DFT results

According to rev-vdW-DF2, the band of the symmetric N-H stretch of NH2 bonded to Si (4 modes per cell) on Si(100)-(2×1) with coadsorbed NH2 and H (one pair per dimer, all NH2 along one edge of the dimer row) (lateral cell size 1.2 nm²) has a harmonic vibrational frequency (intensity-weighted average) of 3368 cm^-1.

According to PBEsol at r2SCAN's lattice, the F_O–V_O center in alpha-quartz SiO2 (P3221, No. 154) (charge 0, C1 symmetry, local vibrational mode: the only one, mainly a stretch of Si-F, in a phonon gap) (remark: its lab check passed, but had no case like this; may lie within the host's longitudinal optical band) has a harm. freq. of 895 cm^-1.